r2SCAN meta-GGA gives ScPtIn (space group Pnma) an absorption of a small sphere in water (400 to 700 nm) of 17 μm²/μm³ and an absorption of a small sphere in water (700 to 1350 nm) of 5.7 μm²/μm³.